Calculated properties

1. PbMgCd₂TeSSe₂ in P1: EV93 CBM effective mass 0.35 m₀
2. MgZnS2 in Pna21, +1% biaxial strain in the (001) plane: PET-OMat-S (machine-learned potential) cell volume per atom 21.9 Å³ per atom